Task: estimate the DFT (PBEsol) result for NbSiC2 (P63mc, #186) (at 10 GPa).
Answer: lowest optical phonon at the zone centre (negative if imaginary) 80.96 cm⁻¹

Task: estimate the MACE-MPA-0 (machine-learned potential) result for TaWCrN3 (P-6, #174).
Answer: lowest optical phonon at the zone centre (negative if imaginary) 23.92 cm⁻¹

Task: estimate the r2SCAN meta-GGA result for SrZn2P2 (P-3m1, #164).
Answer: lowest optical phonon at the zone centre (negative if imaginary) 85.73 cm⁻¹

Q: What does DFT (PBEsol) give for MgCdZnO3 (Cm) (+4.5% shear strain between [010] and [001])?
A: The lowest optical phonon at the zone centre (negative if imaginary) is 86.17 cm⁻¹.